First-principles data

Si(111) with one H on every top Si atom after H→I exchange of 7.8 per nm², reaction H(surface) + HI(g) → I(surface) + H2(g), 1.15 nm² cell
functional: r²SCAN+rVV10
remark: this method missed its lab check on metals
avg. reaction energy, zero to current coverage: -0.68 eV
mean energy change of the reaction on going from 5.2 nm⁻² to this coverage: -0.34 eV

originally adsorbate-free bixbyite In<sub>2</sub>O<sub>3</sub>(111) following oxygen-to-chlorine exchange (1.7 O removed per nm², 2 Cl added per O removed), reaction O(surface) + 2 HCl(g) → 2 Cl(surface) + H2O(g), 1.78 nm² cell
functional: (RPA+rSE)@PBEsol//r²SCAN+rVV10
remark: not checked against measurements
avg. reaction energy, zero to current coverage: -2.70 eV

rearranged form of amorphous Al2O3 with OH, after replacing 3.6 OH per nm² by Cl, reaction OH(surface) + HCl(g) → Cl(surface) + H2O(g), 1.11 nm² cell
functional: rev-vdW-DF2//r²SCAN+rVV10
remark: not checked against measurements; a rebuilt layer, which a real surface needn't reach; one patch of a glass that a learned potential made
avg. reaction energy, zero to current coverage: -0.05 eV
mean energy change of the reaction on going from 1.8 nm⁻² to this coverage: -0.03 eV

amorphous HfO2 with 6.7 OH per nm², after replacing 3.3 OH per nm² by F, reaction OH(surface) + HF(g) → F(surface) + H2O(g), 1.20 nm² cell
functional: rev-vdW-DF2//r²SCAN+rVV10
remark: not checked against measurements; a rebuilt layer, which a real surface needn't reach; one patch of a glass that a learned potential made
avg. reaction energy, zero to current coverage: -0.50 eV
mean energy change of the reaction on going from 1.7 nm⁻² to this coverage: -0.42 eV

MgO(100), starting from the clean surface, with 0.7 O per nm² each exchanged for 2 Cl, reaction O(surface) + 2 HCl(g) → 2 Cl(surface) + H2O(g), 1.41 nm² cell
functional: r²SCAN+rVV10
remark: not checked against measurements
avg. reaction energy, zero to current coverage: -0.89 eV

H-covered Ru(0001) at a coverage of 4.0 H atoms/nm², starting from the clean surface, reaction 1/2 H2(g) → H(surface), 0.76 nm² cell
functional: r²SCAN+rVV10
remark: this method missed its lab check
avg. reaction energy, zero to current coverage: -0.72 eV
mean energy change of the reaction on going from 1.3 nm⁻² to this coverage: -0.72 eV

initially bare InP(110), after adsorbing 8.2 H per nm², reaction 1/2 H2(g) → H(surface), 1.47 nm² cell
functional: rev-vdW-DF2//r²SCAN+rVV10
remark: r2SCAN+rVV10 missed its lab check on metals
avg. reaction energy, zero to current coverage: -0.17 eV
mean energy change of the reaction on going from 5.4 nm⁻² to this coverage: -0.15 eV

clean GaAs(110) surface after uptake of 3.0 Cl atoms/nm², reaction 1/2 Cl2(g) → Cl(surface), 1.35 nm² cell
functional: rev-vdW-DF2//r²SCAN+rVV10
remark: r2SCAN+rVV10 missed its lab check on metals; a rebuilt layer, which a real surface needn't reach
avg. reaction energy, zero to current coverage: -1.72 eV
mean energy change of the reaction on going from 1.5 nm⁻² to this coverage: -1.90 eV

GaN(0001) (0.75 ML OH and 0.25 ML H<sub>2</sub>O filling the Ga top sites) + 1.9 HF adsorbed per nm², reaction HF(g) → HF(surface, split or whole), 1.05 nm² cell
functional: HSE06//r²SCAN+rVV10
remark: not checked against measurements; the polar slab has an unscreened field; the starting surface has a lower form
avg. reaction energy, zero to current coverage: -1.02 eV
mean energy change of the reaction on going from 1.0 nm⁻² to this coverage: -0.90 eV

reconstructed clean β-Si<sub>3</sub>N<sub>4</sub>(0001) surface after replacement of 1.3 N atoms per nm² with 3 F each, reaction N(surface) + 3 HF(g) → 3 F(surface) + NH3(g), 1.50 nm² cell
functional: rev-vdW-DF2//r²SCAN+rVV10
remark: not checked against measurements; a rebuilt layer, which a real surface needn't reach; its edge-sharing tetrahedra may be unusually reactive
avg. reaction energy, zero to current coverage: -8.03 eV
mean energy change of the reaction on going from 0.7 nm⁻² to this coverage: -8.64 eV

initially bare Cu(111), after adsorbing 1.5 I per nm², reaction 1/2 I2(g) → I(surface), 0.66 nm² cell
functional: RPBE//r²SCAN+rVV10
remark: r2SCAN+rVV10 missed its lab check
avg. reaction energy, zero to current coverage: -1.18 eV

Si0.5Ge0.5(100), with OH on each dimer's Si and H on its Ge, on alternate sides of the row, after replacing 2.4 OH per nm² by Cl, reaction OH(surface) + HCl(g) → Cl(surface) + H2O(g), 1.23 nm² cell
functional: r²SCAN+rVV10
remark: this method missed its lab check on metals; one random arrangement of the alloy
avg. reaction energy, zero to current coverage: -0.23 eV
mean energy change of the reaction on going from 1.6 nm⁻² to this coverage: -0.21 eV

clean NiAl(110) surface after uptake of 4.3 O atoms/nm², reaction 1/2 O2(g) → O(surface), 0.92 nm² cell
functional: r²SCAN+rVV10
remark: this method missed its lab check
avg. reaction energy, zero to current coverage: -3.67 eV
mean energy change of the reaction on going from 1.1 nm⁻² to this coverage: -3.79 eV

clean RuAl(110) surface after uptake of 12.0 Br atoms/nm², reaction 1/2 Br2(g) → Br(surface), 1.00 nm² cell
functional: RPBE//r²SCAN+rVV10
remark: r2SCAN+rVV10 missed its lab check; a rebuilt layer, which a real surface needn't reach; r2SCAN+rVV10's magnetism here may be an artefact
avg. reaction energy, zero to current coverage: -1.12 eV
mean energy change of the reaction on going from 8.0 nm⁻² to this coverage: -0.52 eV

amorphous InGaZnO<sub>4</sub> with 3.4 oxygen atoms per nm² of its clean surface exchanged for bromine at 2 Br per O, reaction O(surface) + 2 HBr(g) → 2 Br(surface) + H2O(g), 1.16 nm² cell
functional: HSE06//r²SCAN+rVV10
remark: not checked against measurements; a rebuilt layer, which a real surface needn't reach; one patch of a glass that a learned potential made
avg. reaction energy, zero to current coverage: -2.40 eV
mean energy change of the reaction on going from 1.7 nm⁻² to this coverage: -1.89 eV

TiN(100), starting from the clean surface, with 2.8 N per nm² each exchanged for 3 F, reaction N(surface) + 3 HF(g) → 3 F(surface) + NH3(g), 0.71 nm² cell
functional: rev-vdW-DF2//r²SCAN+rVV10
remark: not checked against measurements; a rebuilt layer, which a real surface needn't reach
avg. reaction energy, zero to current coverage: -2.95 eV
mean energy change of the reaction on going from 1.4 nm⁻² to this coverage: -2.84 eV

rearranged form of bare β-Ga2O3(010), after replacing 0.7 O per nm² by 2 Br each, reaction O(surface) + 2 HBr(g) → 2 Br(surface) + H2O(g), 1.37 nm² cell
functional: r²SCAN+rVV10
remark: not checked against measurements; a rebuilt layer, which a real surface needn't reach
avg. reaction energy, zero to current coverage: -3.38 eV

(101) surface of α-cristobalite SiO<sub>2</sub> with 4.9 single silanols per nm², after replacing 2.5 OH per nm² with F, reaction OH(surface) + 1/2 F2(g) → F(surface) + 1/2 O2(g) + 1/2 H2(g), 1.63 nm² cell
functional: r²SCAN+rVV10
remark: not checked against measurements
avg. reaction energy, zero to current coverage: -0.68 eV

initially bare anatase TiO2(101), after replacing 5.2 O per nm² by S, reaction O(surface) + H2S(g) → S(surface) + H2O(g), 1.16 nm² cell
functional: RPBE//r²SCAN+rVV10
remark: not checked against measurements
avg. reaction energy, zero to current coverage: 0.39 eV
mean energy change of the reaction on going from 3.4 nm⁻² to this coverage: 0.42 eV

(2×1) O/Mo(110) surface (1/2 ML O in 3-fold hollows) with an additional 14.3 adsorbed F per nm², reaction F(g) → F(surface), 1.12 nm² cell
functional: r²SCAN+rVV10
remark: this method missed its lab check; a rebuilt layer, which a real surface needn't reach
avg. reaction energy, zero to current coverage: -4.44 eV

initially bare wurtzite ZnO(10-10), after replacing 0.7 O per nm² by 2 Cl each, reaction O(surface) + 2 HCl(g) → 2 Cl(surface) + H2O(g), 1.34 nm² cell
functional: HSE06//r²SCAN+rVV10
remark: not checked against measurements
avg. reaction energy, zero to current coverage: -2.28 eV

AlN(10-10), with one NH2 on each top Al and one H on each top N, after replacing 6.5 NH2 per nm² by Cl, reaction NH2(surface) + HCl(g) → Cl(surface) + NH3(g), 0.93 nm² cell
functional: (RPA+rSE)@PBEsol//r²SCAN+rVV10
remark: not checked against measurements
avg. reaction energy, zero to current coverage: -0.80 eV

O-covered Rh(100) at a coverage of 27.9 O atoms/nm², starting from the clean surface, reaction H2O(g) → O(surface) + H2(g), 1.15 nm² cell
functional: rev-vdW-DF2//r²SCAN+rVV10
remark: r2SCAN+rVV10 missed its lab check; a rebuilt layer, which a real surface needn't reach
avg. reaction energy, zero to current coverage: 0.99 eV

S-covered Al(111) at a coverage of 4.8 S atoms/nm², starting from the clean surface, reaction H2S(g) → S(surface) + H2(g), 0.83 nm² cell
functional: RPBE//r²SCAN+rVV10
remark: r2SCAN+rVV10 missed its lab check
avg. reaction energy, zero to current coverage: -1.32 eV

Cl-covered W(110) at a coverage of 3.5 Cl atoms/nm², starting from the clean surface, reaction 1/2 Cl2(g) → Cl(surface), 0.85 nm² cell
functional: rev-vdW-DF2//r²SCAN+rVV10
remark: r2SCAN+rVV10 missed its lab check
avg. reaction energy, zero to current coverage: -2.83 eV
mean energy change of the reaction on going from 1.2 nm⁻² to this coverage: -2.84 eV

Ge(100) slab with N surface coverage of 1.6 atoms per square nanometre, built from the bare p(2×2) surface with buckled dimers, reaction NH3(g) → N(surface) + 3/2 H2(g), 1.28 nm² cell
functional: HSE06//r²SCAN+rVV10
remark: r2SCAN+rVV10 missed its lab check on metals; a rebuilt layer, which a real surface needn't reach
avg. reaction energy, zero to current coverage: 1.54 eV

diamond(100) slab with F surface coverage of 11.9 atoms per square nanometre, built from the bare (2×1) surface with symmetric dimers, reaction F(g) → F(surface), 1.01 nm² cell
functional: RPBE//r²SCAN+rVV10
remark: r2SCAN+rVV10 missed its lab check on metals; r2SCAN+rVV10's magnetism here may be an artefact
avg. reaction energy, zero to current coverage: -4.31 eV

hydroxylated m-ZrO<sub>2</sub>(-111) (4.5 bridging OH/nm²) after adsorption of 4.5 HCl/nm², reaction HCl(g) → HCl(surface, split or whole), 1.33 nm² cell
functional: r²SCAN+rVV10
remark: not checked against measurements; a rebuilt layer, which a real surface needn't reach
avg. reaction energy, zero to current coverage: -1.62 eV
mean energy change of the reaction on going from 3.0 nm⁻² to this coverage: -1.37 eV

Cl-substituted monolayer MoS<sub>2</sub> with 5.7 S atoms per nm² replaced, reaction S(surface) + HCl(g) + 1/2 H2(g) → Cl(surface) + H2S(g), 1.40 nm² cell
functional: HSE06//r²SCAN+rVV10
remark: not checked against measurements; a rebuilt layer, which a real surface needn't reach
avg. reaction energy, zero to current coverage: 1.55 eV
mean energy change of the reaction on going from 2.9 nm⁻² to this coverage: 1.38 eV

initially bare CoSi2(111), ending in a Si-Co-Si trilayer, after adsorbing 12.8 H per nm², reaction H(g) → H(surface), 1.10 nm² cell
functional: r²SCAN+rVV10
remark: not checked against measurements
avg. reaction energy, zero to current coverage: -2.77 eV